DFT results

chlorinated m-HfO₂(1̄11), Cl areal density 9.2 × 10¹⁴ cm⁻², reaction Hf(CO)* + 4 Cl* → Hf vacancy + HfCl4(CO)(g) at a top Hf atom (originally bonded to 4 O and 3 Cl), 1.31 nm² cell | r²SCAN+rVV10 (remark: not checked against measurements; includes the strain of a crowded layer; may include a rearrangement of the surface) | desorption energy of the etch product 1.74 eV
α-AlF₃ (011̄2) surface with one additional AlF₃ unit on it, reaction Al(CH3)* + 2 F* → AlF2(CH3)(g) at the added Al atom (originally bonded to 5 F), 1.92 nm² cell | r²SCAN+rVV10 (remark: not checked against measurements) | desorption energy of the etch product 3.41 eV
F-covered amorphous Al₂O₃ (7.2 F atoms/nm²), reaction Al(hfac)2* + F* → Al vacancy + AlF(hfac)2(g) at a top Al atom (originally bonded to 2 O and 2 F), 1.11 nm² cell | r²SCAN+rVV10 (remark: not checked against measurements; a state may be metastable; crowded by its periodic images; one patch of a glass that a learned potential made; the surface is metastable, as it has a lower form) | desorption energy of the etch product 3.04 eV
β-ZrF₄ (100) facet, reaction Zr(OCH3)3* + F* → Zr vacancy + ZrF(OCH3)3(g) at a top Zr atom (originally bonded to 6 F), 1.54 nm² cell | HSE06-D3(BJ)//r²SCAN+rVV10 (remark: not checked against measurements; a state may be metastable) | desorption energy of the etch product 3.66 eV
β-ZrF4(100), reaction ZrBr* + 3 F* → Zr vacancy + ZrF3Br(g) at a top Zr atom (originally bonded to 6 F), 1.54 nm² cell | ωB97M-V//r²SCAN+rVV10 (remark: not checked against measurements) | desorption energy of the etch product 3.43 eV
fluorinated β-Ga2O3(010), with 11.6 F per nm², reaction Ga(C2H5)* + 2 F* → Ga vacancy + GaF2(C2H5)(g) at a top Ga atom (originally bonded to 3 F and 2 O), 1.37 nm² cell | HSE06-D3(BJ)//r²SCAN+rVV10 (remark: not checked against measurements; the surface is metastable, as it has a lower form) | desorption energy of the etch product 4.17 eV
amorphous HfF4, reaction Hf(NMe2)2* + 2 F* → Hf vacancy + HfF2(NMe2)2(g) at a top Hf atom (originally bonded to 6 F), 1.39 nm² cell | RPBE//r²SCAN+rVV10 (remark: not checked against measurements; one site of one small amorphous model) | desorption energy of the etch product 0.21 eV